Calculated properties

Task: estimate the r²SCAN result for scandium(III) chromate (Sc2Cr3O12) [No. 198].
Answer: total (electronic + ionic) dielectric constant 11

Task: estimate the r²SCAN result for GeSi2O6 [No. 136].
Answer: total (electronic + ionic) dielectric constant 11

Task: estimate the r2SCAN+rVV10 result for PdSeS [P212121].
Answer: total (electronic + ionic) dielectric constant 14

Task: estimate the r²SCAN result for silver indium disulfide (AgInS2) [No. 166].
Answer: total (electronic + ionic) dielectric constant 25

Task: estimate the r2SCAN+rVV10 result for PbHfSe3 [Pnma].
Answer: total (electronic + ionic) dielectric constant 24

Task: estimate the r2SCAN+rVV10 result for Li2PdS2 [Immm].
Answer: total (electronic + ionic) dielectric constant 14

Task: estimate the r²SCAN result for V4Mg6As2O21 [No. 5].
Answer: total (electronic + ionic) dielectric constant 29

Task: estimate the r²SCAN result for Na2KB3O6 [No. 9].
Answer: total (electronic + ionic) dielectric constant 7

Q: What does r2SCAN+rVV10 give for CuAl2Ge2As5 [C2]?
A: The total (electronic + ionic) dielectric constant is 15.

Q: What does r²SCAN give for NaBrO2 [P21/c]?
A: The total (electronic + ionic) dielectric constant is 5.

Q: What does r²SCAN give for ScNa3Br6 [No. 14]?
A: The total (electronic + ionic) dielectric constant is 10.

Q: What does r²SCAN give for double perovskite ScLiK2F6?
A: The total (electronic + ionic) dielectric constant is 9.

Task: estimate the r²SCAN result for KScS2O8 [No. 12].
Answer: total (electronic + ionic) dielectric constant 7

Q: What does r2SCAN+rVV10 give for thallous arsenate (Tl3AsO4) [No. 173]?
A: The total (electronic + ionic) dielectric constant is 14.

Q: What does r²SCAN give for HfSrLi2F8 [No. 82]?
A: The total (electronic + ionic) dielectric constant is 8.

Q: What does r²SCAN give for PtGeSe [No. 29]?
A: The total (electronic + ionic) dielectric constant is 24.

As measured, CuCl (F-43m) has a static permittivity of 7.9 (γ).
Q: What does r2SCAN+rVV10 give for zincblende copper monochloride [No. 216]?
A: The total (electronic + ionic) dielectric constant is 7.

Task: estimate the r²SCAN result for TiPdCa2O6 [No. 146].
Answer: total (electronic + ionic) dielectric constant 15

Task: estimate the r2SCAN+D4 result for zirconium chloride (ZrCl4) [No. 12].
Answer: total (electronic + ionic) dielectric constant 7

Experiment gives AgI (F-43m) a static permittivity of 10 (sphalerite).
Task: estimate the r²SCAN result for zincblende silver monoiodide.
Answer: total (electronic + ionic) dielectric constant 7

Experiment gives H2O (ice Ih, P63/mmc) a static permittivity of 99.4 (253.15 K).
Q: What does r²SCAN give for ice XI (dihydrogen monoxide)?
A: The total (electronic + ionic) dielectric constant is 3.

Task: estimate the r2SCAN+rVV10 result for Sn4ZrPb2F16 [No. 15].
Answer: total (electronic + ionic) dielectric constant 27

Q: What does r²SCAN give for RePaO6 [No. 148]?
A: The total (electronic + ionic) dielectric constant is 203.

Q: What does r²SCAN give for Ag3InC6N6 [No. 162]?
A: The total (electronic + ionic) dielectric constant is 5.

Q: What does r2SCAN+rVV10 give for LiLuTe2 [P3m1]?
A: The total (electronic + ionic) dielectric constant is 12.

Task: estimate the r2SCAN+rVV10 result for NaGeBO4 [R3c].
Answer: total (electronic + ionic) dielectric constant 6

Task: estimate the r²SCAN result for MgRa2F6 [No. 139].
Answer: total (electronic + ionic) dielectric constant 11

Q: What does r²SCAN give for HfF4 [C2/c]?
A: The total (electronic + ionic) dielectric constant is 11.

Task: estimate the r2SCAN+rVV10 result for Rb2AgVSe4 [Fddd].
Answer: total (electronic + ionic) dielectric constant 8

Q: What does HSE06+D3 give for Zr2ScO5Br [No. 11]?
A: The total (electronic + ionic) dielectric constant is 14.

Q: What does r2SCAN+rVV10 give for TlAgI2 [I4/mcm]?
A: The total (electronic + ionic) dielectric constant is 17.

Q: What does r²SCAN give for Re2WMg2O12 [No. 14]?
A: The total (electronic + ionic) dielectric constant is 5.